Simulation summary

Compound; System; Theory; Remark; Result
amorphous HfO2 with 6.7 OH per nm²; "surface O atom (bonded to 2 H and Hf; donating an H bond to Cl, donating an H bond to O; 2.8 Å below the adsorbate-free surface's top heavy atom) beside reacted WCl6 (split into Cl5W (on Hf and O) and Cl (on Hf)), coverage 0.84 per nm²"; r2SCAN ΔSCF on r2SCAN+rVV10 geometries; "its lab check passed, but had no case like this; one small patch, and a learned potential made the glass; other products may be lower"; "core-level O 1s binding energy (from the vacuum level of the adsorbate-free surface, calibrated to one measured line) 537.61 eV; core-level O 1s binding-energy shift (relative to the substrate's own line) 3.26 eV; initial-state part of the O 1s shift (relative to the substrate's own line) 1.71 eV; final-state (screening) part of the O 1s shift (relative to the substrate's own line) 1.55 eV"
a-Al₂O₃ (7.2 OH/nm²); "surface O atom (bonded to Al, and to W of the adsorbate; 0.5 Å below the adsorbate-free surface's top heavy atom) beside the adsorbed product of the step O-H* + WF6 → O-WF5* + HF, θ = 0.90 nm⁻²"; HSE06 ΔSCF on r2SCAN+rVV10 geometries; "its lab check passed, but had no case like this; one small patch, and a learned potential made the glass; the surface is metastable, as it has a lower form; the product may have lower forms"; "core-level O 1s binding energy (from the vacuum level of the adsorbate-free surface, calibrated to one measured line) 537.16 eV; core-level O 1s binding-energy shift (relative to the substrate's own line) 1.17 eV"
(101) face of alpha-cristobalite SiO₂ carrying 4.9 hydroxyls per square nanometre as single silanols; "surface O atom (bonded to Si, and to V of the adsorbate; 0.3 Å below the adsorbate-free surface's top heavy atom) beside the adsorbed product of the step O-VCl3* + H2O → O-VCl2(OH)* + HCl (earlier: VCl4 binds at O-H and loses Cl as HCl), θ = 0.61 nm⁻²"; r2SCAN ΔSCF on r2SCAN+rVV10 geometries; "its lab check passed, but had no case like this; the product may have lower forms"; "core-level O 1s binding energy (from the vacuum level of the adsorbate-free surface, calibrated to one measured line) 537.37 eV; core-level O 1s binding-energy shift (relative to the substrate's own line) -0.61 eV; initial-state part of the O 1s shift (relative to the substrate's own line) 0.35 eV; final-state (screening) part of the O 1s shift (relative to the substrate's own line) -0.96 eV"